Crystal	Symmetry	System	Functional	Mean distance to the nearest neighbour [Å]	Distance between the film's outermost nuclei [Å]	Shortest distance between two atoms [Å]
orthorhombic AgAs2	Pnnm	(001) slab, 4.5 Å thick	DFT (PBE)	2.505	2.801	2.446
orthorhombic CoNiGeSi	Pmm2	(110) slab, 4.4 Å thick	DFT (r2SCAN)	2.300	2.362	2.220